[an optimally tuned hybrid with spin-orbit coupling] ZnMg4CaP4 (P3m1, No. 156): theoretical band gap = 2.20 eV
[GW (G0W0 from r2SCAN)] delafossite TaAgN2 (R-3m, No. 166): theoretical band gap = 1.43 eV
[HSE] NaCdAs (P63/mmc): theoretical band gap = 0.46 eV
[an optimally tuned hybrid with spin-orbit coupling] ordered TlBr0.5Cl0.5 (R-3m, No. 166): theoretical band gap = 3.36 eV
[PBE0] CdAgCa2O4 (C2/m, No. 12): theoretical band gap = 2.70 eV
[HSE] Hf3N3SeCl (R-3m): theoretical band gap = 1.64 eV
[HSE] B1 LiF: theoretical band gap = 11.52 eV; vs lab value: band gap 13.7 eV (single crystal, optical absorption)
[HSE] HgHfF6 (P-31c): theoretical band gap = 5.82 eV
[HSE] TiBAsO6 (P-1, No. 2): theoretical band gap = 5.13 eV
[HSE] KNa2Cu3Te3 (P-6m2): theoretical band gap = 1.68 eV
[HSE] CoKF4 (Pmm2, No. 25): theoretical band gap = 3.11 eV
[HSE] Ga2CuSe3Br (Cm, No. 8): theoretical band gap = 1.67 eV